formula, space group, method, formation energy from the elements [eV/atom]
Zn2SeCl2, P-4m2, r²SCAN+rVV10, -1.17